First-principles data

| Crystal | Case | Theory | Transition-state interatomic distance of the Mo–Cl bond broken in the reaction [Å] | Lower bound on the TS imaginary frequency [1/cm] |
|---|---|---|---|---|
| Ag(111) surface, no adsorbates or surface termination groups | reaction MoCl5 → MoCl4* + Cl* (dissociative adsorption), 1.15 nm² supercell | r2SCAN+rVV10 | 3.73 | 30 |